First-principles data

HfS2Se2Zr (P3m1), bromine-for-sulfur substitution (site 3 of 4), substitution level 1/12 by LDA (remark: doubtful: the moment doesn't fit the electron count, so bands are partly filled on this k-mesh) → theoretical largest gap near EF 0.220 eV, theoretical HOMO-LUMO energy gap ΔEHL 0.000 eV
C6CoCs2LiN6 (Fm-3m), neutral nitrogen on the carbon site, 32-atom supercell, referenced to the pure elements by HSE (remark: doubtful: it includes the strain energy of another functional's geometry) → ΔEf 0.16 eV
As4SSc5 (I4/m) by r²SCAN → unit-cell parameter a 8.578 Å, c 5.425 Å
NTaV2(001) surface (C2/m), d_slab = 11.3 Å by GGA-PBEsol (remark: doubtful) → largest single-site spin moment (m_max) 0.879 Bohr magnetons
antiperovskite Cu3NPd, phosphorus-for-nitrogen substitution, substitution level 1/7 by r²SCAN → DOS within ~0.4 eV of EF 0.114 states/eV per atom
LaSSe (Cm) by r²SCAN → ΔHf -2.04 eV per atom
AgAl12Cu4IrPt2 (Cm) by GGA-PBEsol → theoretical band gap 0.00 eV
FeMnS3(010) surface (P21/m), d_slab = 9.7 Å by HSE → DOS within ~0.2 eV of EF 0.142 states/eV per atom, spin polarization P close to the Fermi level 99.99 %, largest single-site spin moment (m_max) 3.402 Bohr magnetons